Simulation summary

At the r2SCAN+rVV10 shifted to the HSE06 gap level, FrAgCl2 [Cmcm] shows a refractive index n (λ → ∞) of 1.82, an optical permittivity ε_opt of 3.31, a real part of the complex refractive index at 589 nm of 1.85, a birefringence Δn at long wavelengths of 0.010, a refractive-index anisotropy at 589 nm of 0.009 and a constringence of 35.
At the r2SCAN+rVV10 shifted to the HSE06 gap level, rubidium hexabromotitanate(IV) (Rb2TiBr6) [Fm-3m] shows a refractive index n (λ → ∞) of 2.04, an optical permittivity ε_opt of 4.17, a real part of the complex refractive index at 589 nm of 2.22, a direct optical absorption onset E_onset at 1 μm⁻¹ of 2.75 eV, a calculated onset–gap separation (E_onset − E_gap) of 0.14 eV and a direct optical absorption onset E_onset at 10 μm⁻¹ of 2.98 eV.